- Sc3Pt2Al in No. 71, ε_biax = -2% in the (001) plane: DFT (PBEsol) volume 18 Å³ per atom
- Ti2NbSi2 in No. 127, +3% axial strain in the [110] direction: DFT (PBEsol) calculated band gap 0.0 eV
- Zn2GaAl3O8 in R-3m, +2.4% biaxial strain in the (0001) plane: r2SCAN meta-GGA energy relative to the unstrained cell 14.36 meV/atom, mean in-plane stress, positive in tension 9.621 GPa
- ScHfAg4 in No. 123: DFT (PBEsol) Poisson's ratio (Hill average) 0.374